With r2SCAN, we obtain for KBa2Y(CN2)4 (space group P422) a density of 4.01 g/cm³, an energy above competing phases of 78 meV/atom and a cohesive energy of 5.70 eV/atom.